Calculated properties

- Sr5Fe3F19 in Cc: r2SCAN+U energy above the hull (EAH) 10 meV per atom, ρ 4.29 g cm⁻³